DFT results

Crystal  Symmetry  Case  Theory  Remark  Result  lab value
Cr₆C₅N  P6̄2m  -  DFT (r2SCAN)  -  net magnetization 0.0 μB/atom  -
NiAs-type titanium arsenide  P6₃/mmc  -  r2SCAN+rVV10  -  E_f -1.1 eV/atom  -
Zr₄Ta₉C₁₁  P1̄  -  DFT (r2SCAN)  -  G-modulus 173 GPa; elastic modulus (E) 421 GPa  -
ordered Rb₀.₂₅Na₀.₅Li₀.₂₅ScO₂  R3̄m  -  hybrid DFT (HSE06)  -  net magnetization 0.0 μB/atom  -
In₂V₂O₇  Fd3̄m  -  DFT (r2SCAN)  the magnetic order is undecided  net magnetization 0.2 μB/atom  -
Sr3Ru4Sn13  Pm-3n  (100) surface, slab: large  RPBE  -  H adsorption energy (RPBE) -0.37 eV; RPBE adsorption energy of CH₃ 0.73 eV; E_ads(H) − E_ads(CH₃) (RPBE) -1.09 eV  -
Pd₄Hg₅Sb  Cmmm  -  DFT (r2SCAN)  -  cell volume per atom 19 Å3/atom  -
BeGaBr3  P21/c  -  DFT (r2SCAN)  -  computed band gap E_g 3.6 eV  -
Mg₇Zn₅O₁₂  P4/mmm  -  hybrid DFT (HSE06)  -  minimum direct CB1–CB2 splitting near the CBM (HSE06, up to 5 eV) 1.67 eV  -
HfPt₆Sn  P4/mmm  -  DFT (r2SCAN)  -  ΔE_H* (r2SCAN) -0.61 eV  -
Zn₂OH(OH)  Pmn2₁  -  an optimally tuned hybrid (PBE-based)  -  optimally tuned short-range exact-exchange fraction 45.8 %; Wannier function spread (tuning orbital) 1.65 Å²  -
Na₂TiTeO₆  R3  neutral vacancy on the oxygen sublattice (V_O), O-rich  DFT (r2SCAN)  -  ΔE_f 2.8 eV  -
CsCl-type cobalt aluminide  -  -  DFT (r2SCAN)  -  root mean square Fermi velocity 6.75 10⁵ m/s; a-axis plasma frequency 4.28 eV; intraband plasma frequency for b-axis polarisation 4.28 eV; plasma energy along the c direction 4.28 eV  -
TiBrCl  R3m  -  r2SCAN+rVV10  -  G-modulus 12 GPa; elastic modulus (E) 29 GPa  -
Cu₅SeS₂  Cmc2₁  -  DFT (r2SCAN)  -  cell volume per atom 17 Å3/atom  -
ordered Mg₀.₇₅Hg₀.₂₅SO₄  P4̄m2  -  hybrid DFT (HSE06)  -  computed band gap E_g 5.7 eV  -
Zr₉C₆As₄  C2/m  -  DFT (r2SCAN)  -  E_f -1.0 eV/atom  -
Al₂GeTe₂  P2₁/m  -  r2SCAN+rVV10  -  density ρ 4.14 g/cm3; energy above the convex hull of competing phases 13 meV/atom; cohesive energy per atom 3.67 eV/atom  -
La₃GdNi₄  P3m1  -  DFT (r2SCAN)  -  net magnetization 0.0 μB/atom  -
Mg₃Cu₃Be(0001)  P3m1  -  DFT-PBEsol  -  γ_surf 0.8 J m⁻²  -
Sr₂ThIr₈PbGe₂Si₆  P4/mmm  -  DFT (r2SCAN)  -  computed band gap E_g 0.0 eV  -
La₂OsPtAl₂(010)  Pmc2₁  -  DFT (r2SCAN)  -  vacuum work function 2.7 eV  -
aluminum titanate (Al₂TiO₅)  C2/c  -  DFT (r2SCAN)  -  density ρ 4.02 g/cm3; energy above the convex hull of competing phases 56 meV/atom; cohesive energy per atom 6.52 eV/atom  Al2TiO5 (Cmcm): density 3.68 g/cm³
MnGaO₃  C2/m  -  DFT (r2SCAN)  -  mean surface energy of the equilibrium morphology 0.55 J m⁻²; proportion of the equilibrium particle surface occupied by the dominant facet type 64 %; flatness of the crystal's equilibrium form 3.11; Wulff shape elongation 1.24; sphericity of the equilibrium crystal shape 0.68; formation energy of a 5 nm nanoparticle -1.978 eV/atom  -
InHf₃Se₆  P3̄1m  -  r2SCAN+rVV10  -  net magnetization 0.0 μB/atom  -
Ca2Mg(CN2)3  R-3c  -  r2SCAN+rVV10  -  bulk modulus B_0 87 GPa  -
decafluorobiphenyl (C₁₂F₁₀)  Fdd2  -  r2SCAN+rVV10  -  cell volume per atom 12 Å3/atom  -
SnMoO₄  P2₁3  -  DFT (r2SCAN)  -  cell volume per atom 16 Å3/atom  -
LiY₂Ru(101)  P4/mbm  -  DFT (r2SCAN)  on (101), C next to Y, H to Ru and Y  r2SCAN energy of CH₄ fragments coadsorbed on neighboring sites -0.97 eV  -
Zr₁₂PtC₈Bi₈  R3̄m  -  DFT (r2SCAN)  -  G-modulus 42 GPa; elastic modulus (E) 110 GPa  -
ZrN2  R-3m  -  a learned potential, on a structure that the potential relaxed and DFT didn't  -  V_MLIP (MLIP-relaxed geometry, not DFT-relaxed) 11.79 Å3/atom; MLFF formation energy E_form of the MLFF-optimised structure without DFT re-optimisation -0.681 eV/atom; ML-potential decomposition energy (negative if stable, structure relaxed by the potential and not by DFT) 646 meV/atom  -
Ca₂₃PtSb₈(BO₃)₈(101̄2)  P6̄m2  -  DFT (r2SCAN)  may be polar  γ_surf 0.9 J m⁻²  -